rev-vdW-DF2 gives an ordered monolayer of the sulfonic acid C8H18O3S (R-SO3H → RSO3* + H*, R = octyl, H* on a surface anion) on bare monoclinic HfO2(-111) (2.29 molecules per nm², 1 per cell) a no. of gauche bonds in tails of 0 per cell, a mean number of adsorbate–substrate bonds of 2 per molecule and a mean molecule–substrate oxygen–hafnium bond distance of 2.21 Å.

rev-vdW-DF2 gives an ordered monolayer of the thiol C11H24OS (R-SH → RS* + ½ H2, R = 11-hydroxyundecyl) on clean Co(0001) single-crystal surface (4.76 molecules per nm², 1 per cell) a no. of gauche bonds in tails of 0 per cell, a mean number of adsorbate–substrate bonds of 3 per molecule and a mean molecule–substrate sulfur–cobalt bond distance of 2.25 Å.